Compound  Symmetry  Functional  Result
KLi$_{2}$SbI$_{6}$  R$\bar{3}$, No. 148  r²SCAN+rVV10  energy above the convex hull 26 meV atom⁻¹; E$_{coh}$ per atom 2.58 eV/atom; mass density 3.99 g/cm3; ΔH$_{f}$ (incl. SOC) -0.996 eV/atom
C6H34B20N2O2  P-1  r²SCAN+rVV10  energy above the convex hull 183 meV atom⁻¹; E$_{coh}$ per atom 4.39 eV/atom; mass density 1.14 g/cm3
K$_{3}$AuGe$_{4}$  Pmmn, No. 59  r²SCAN shifted to the HSE06 gap  calculated excess of the optical onset over the energy gap 0.32 eV; threshold energy for direct absorption of 10 per micrometer 1.58 eV; ideal solar cell efficiency η (thickness L = 0.5 μm, direct absorption) 23.9 %
NiBiAs  Pmn21  r2SCAN meta-GGA  average partial charge on nickel by Bader partitioning -0.07 e; average partial charge on bismuth by Bader partitioning 0.37 e; average partial charge on arsenic by Bader partitioning -0.30 e
Ti$_{3}$SeBr$_{7}$  P3, No. 143  r²SCAN+U+rVV10  Ti 3d orbital occupancy per atom 2.5; centre of gravity of the occupied Ti 3d states with respect to the top of the valence band -2.13 eV; Se 4p orbital occupancy per atom 4.6; centre of gravity of the occupied Se 4p states with respect to the top of the valence band -1.95 eV; Br 4p orbital occupancy per atom 5.4; centre of gravity of the occupied Br 4p states with respect to the top of the valence band -3.00 eV
MgV$_{4}$O$_{8}$F$_{4}$  P1, No. 1  r²SCAN+U  compression modulus 56 GPa
Hf$_{2}$ZrCu$_{4}$Ge$_{4}$  Immm, No. 71  r2SCAN meta-GGA  maximum ρλ over the transport axes 21.9 ×10⁻¹⁶ Ω m²
YZrAu$_{4}$Zn$_{2}$  P4/mmm, No. 123  r2SCAN meta-GGA  unscreened Drude plasma energy 5.62 eV; lowest bare plasma energy over all polarisations 5.53 eV; energy of the lowest-lying plasmon 12.33 eV; Q$_{LSP}$ (−ε′/ε″) at 633 nm 0.29; solar absorptance of an opaque sample 36 %; visible light transmission (VLT) through a 10 nm film 31 %
Ti$_{3}$AlN  Pm$\bar{3}$m, No. 221  r2SCAN meta-GGA  average partial charge on titanium by Bader partitioning 1.14 e; average partial charge on aluminum by Bader partitioning -1.36 e; average partial charge on nitrogen by Bader partitioning -2.08 e
NiRh$_{2}$Se$_{4}$  C2/m, No. 12  r2SCAN meta-GGA  largest on-site spin moment (sphere-integrated) 1.06 μ_B
Mg4Ir7Si6  Im-3m  r2SCAN meta-GGA  optical absorption per unit volume of a small spherical particle in water between 400 and 700 nm 10 μm²/μm³; optical absorption per unit volume of a small spherical particle in water between 700 and 1350 nm 6.6 μm²/μm³
C$_{4}$H$_{11}$ClSi  Pna2$_{1}$, No. 33  r²SCAN+rVV10  elastic shear modulus 3.6 GPa; modulus of elasticity in tension 9.4 GPa; transverse contraction ratio 0.31; mass density 1.18 g/cm3; K 8.1 GPa; A$_{U}$ 0.37